According to rVV10, Zr6BiSb (Pm-3) has a density of states N(E) averaged over approximately E_F ± 0.4 eV of 1.336 states/eV per atom.